First-principles data

| Formula | Case | Method | Result |
|---|---|---|---|
| third intermediate in the aqueous cleavage of the Ge-O bond of GeCl3-OGeH3 (a cluster model of GeO2) by acid hydrolysis with H3O⁺ | 3 further explicit waters, etchant at 1 mol/L, associative path; at this point: adduct | ωB97M-V/SMD//B3LYP-D4 | Wiberg bond index of the Ge–O bond to the leaving group 0.42; IAO net charge q(Ge) of the central atom 1.27 e; leaving-oxygen IAO charge -0.77 e |
| first intermediate in the aqueous cleavage of the Ge-O bond of Ge(OH)2F-OGe(OH)3 (a cluster model of GeO2) by water | 3 further explicit waters, in pure water, associative path; at this point: adduct | ωB97M-V/SMD//B3LYP-D4 | Wiberg bond index of the Ge–O bond to the leaving group 0.72; IAO net charge q(Ge) of the central atom 1.78 e; leaving-oxygen IAO charge -0.94 e |
| third intermediate in the aqueous cleavage of the Ge-O bond of Ge(OH)3-OGe(OH)3 (a cluster model of GeO2) by acid hydrolysis with H3O⁺ | 3 further explicit waters, etchant at 1 mol/L, associative path; at this point: adduct | ωB97M-V/SMD//B3LYP-D4 | Wiberg bond index of the Ge–O bond to the leaving group 0.32; IAO net charge q(Ge) of the central atom 1.75 e; leaving-oxygen IAO charge -0.80 e |
| fifth transition state in the aqueous cleavage of the Ge-O bond of GeF3-OGe(OH)3 (a cluster model of GeO2) by HF | 3 further explicit waters, etchant at 1 mol/L, associative path; at this point: Ge-O breaks | ωB97M-V/SMD//B3LYP-D4 | Wiberg bond index of the Ge–O bond to the leaving group 0.04; IAO net charge q(Ge) of the central atom 1.90 e; leaving-oxygen IAO charge -0.85 e |
| the third intermediate in the aqueous cleavage of the Ge-O bond of GeCl3-OGeH3 (a cluster model of GeO2) by H2O2 (keeping its O-O bond) | 3 further explicit waters, etchant at 1 mol/L, associative path; at this point: adduct | ωB97M-V/SMD//B3LYP-D4 | Wiberg bond index of the Ge–O bond to the leaving group 0.44; IAO net charge q(Ge) of the central atom 1.27 e; leaving-oxygen IAO charge -0.77 e |
| intermediate in the aqueous cleavage of the Ge-O bond of Ge(OH)3-OSiH3 (a cluster model of SiGe's oxide) by HBr | 3 further explicit waters, etchant at 1 mol/L, its parts already together, associative path; at this point: adduct | ωB97M-V/SMD//B3LYP-D4 | Wiberg bond index of the Ge–O bond to the leaving group 0.34; IAO net charge q(Ge) of the central atom 1.55 e; leaving-oxygen IAO charge -0.84 e; new-bond Ge–Br Wiberg index 0.73 |
| TS1 for Ge–O bond cleavage in Ge(OH)3-OGe(OH)3 (GeO2 cluster model) by aqueous H2PO4⁻ | 3 further explicit waters, etchant at 1 mol/L, associative path; at this point: Ge-O forms | ωB97M-V/SMD//B3LYP-D4 | Wiberg bond index of the Ge–O bond to the leaving group 0.71; IAO net charge q(Ge) of the central atom 1.74 e; leaving-oxygen IAO charge -0.92 e; WBI(Ge–O, forming) 0.21 |
| GeO2 model cluster GeF3-OGe(OH)3 at the second intermediate of its germanium–oxygen bond cleavage by HF in aqueous medium | 3 further explicit waters, etchant at 1 mol/L, associative path; at this point: adduct | ωB97M-V/SMD//B3LYP-D4 | Wiberg bond index of the Ge–O bond to the leaving group 0.62; IAO net charge q(Ge) of the central atom 1.84 e; leaving-oxygen IAO charge -0.95 e |
| first intermediate along the pathway for aqueous Ge–O cleavage by HCl in GeO2 modeled as the Ge(OH)2F-OGe(OH)3 cluster | 3 further explicit waters, etchant at 1 mol/L, its parts already together, associative path; at this point: adduct | ωB97M-V/SMD//B3LYP-D4 | Wiberg bond index of the Ge–O bond to the leaving group 0.71; IAO net charge q(Ge) of the central atom 1.67 e; leaving-oxygen IAO charge -0.93 e; new-bond Ge–Cl Wiberg index 0.53 |
| fourth transition state in the aqueous cleavage of the Ge-O bond of Ge(OH)2F-OSiH3 (a cluster model of SiGe's oxide) by HF with H3O⁺ | 3 further explicit waters, etchant at 1 mol/L, its parts already together, associative path; at this point: 2 H transfers | ωB97M-V/SMD//B3LYP-D4 | Wiberg bond index of the Ge–O bond to the leaving group 0.51; IAO net charge q(Ge) of the central atom 1.79 e; leaving-oxygen IAO charge -0.88 e |
| third transition state in the aqueous cleavage of the Ge-O bond of Ge(OH)3-OSiH3 (a cluster model of SiGe's oxide) by H2SO4 | 3 further explicit waters, etchant at 1 mol/L, its parts already together, associative path; at this point: H transfer | ωB97M-V/SMD//B3LYP-D4 | Wiberg bond index of the Ge–O bond to the leaving group 0.41; IAO net charge q(Ge) of the central atom 1.74 e; leaving-oxygen IAO charge -0.83 e |
| third intermediate in the aqueous cleavage of the Ge-O bond of GeF3-OSiH3 (a cluster model of SiGe's oxide) by H2O2 (keeping its O-O bond) | 3 further explicit waters, etchant at 1 mol/L, associative path; at this point: adduct | ωB97M-V/SMD//B3LYP-D4 | Wiberg bond index of the Ge–O bond to the leaving group 0.38; IAO net charge q(Ge) of the central atom 1.82 e; leaving-oxygen IAO charge -0.82 e |